Computed values

| formula | symmetry | functional | result |
|---|---|---|---|
| PmMn2Ge2 | I4/mmm, #139 | r2SCAN | bulk modulus 83 GPa |
| V5Mn4C2 | I4/mmm, #139 | r2SCAN | formation energy -0.34 eV/atom |
| Na2FeRhO6 | P21/c, #14 | r²SCAN+U | net magnetic moment 0.00 μB/atom |
| CrRuO5 | Pnma, #62 | r²SCAN+rVV10 | largest atomic moment 0.55 μB; magnetisation 0.00 T; size of the spin polarisation at Fermi level 0.00 %; lead of parallel spins over the best other order -44 meV per magnetic atom |